- Co(SCN)2 (C2/m): r2SCAN+rVV10 and PBEsol+U static dielectric constant 6.9
- GeS₂ (I4̄2d), conduction electrons: HSE06 + spin-orbit coupling Seebeck coefficient at 300 K (doping 1e+18 per cm³) -582 μV/K, Seebeck coefficient at 300 K (doping 1e+19 per cm³) -384 μV/K, Seebeck coefficient at 300 K (doping 1e+20 per cm³) -192 μV/K, Seebeck coefficient at 300 K (doping 1e+21 per cm³) -62 μV/K
- monoclinic Dy₂O₃ (C2/m), at 300 K: r²SCAN frequency below which heat is carried (50%) 52 cm-1, frequency below which heat is carried (90%) 179 cm-1
- Sr5(PO4)3Br (P63/m): r²SCAN strongest infrared line 1008 cm-1, strongest infrared line's intensity 4552 km/mol, total infrared intensity 11944 km/mol, highest polar longitudinal frequency 1095 cm-1